Computed values

At the r²SCAN+rVV10 level, Pb replacing Mo in 2H-MoTe₂ shows a Bader charge of the Pb atom in charge state +1 of 0.65 e, a Bader charge of the Pb atom in charge state 0 of 0.65 e, a Bader charge of the Pb atom in charge state -1 of 0.64 e and a Bader charge of the Pb atom in charge state -2 of 0.59 e.